Within r2SCAN+rVV10, AlMe3 adsorbed on hydroxylated α-Al2O3(0001), with 15.3 bridging OH per nm² (coverage 0.73 per nm², intact) (remark: not checked against measurements; counts from the monomer, though the vapour can be largely dimers) is found to have an adsorption energy (negative if bound) of -1.71 eV.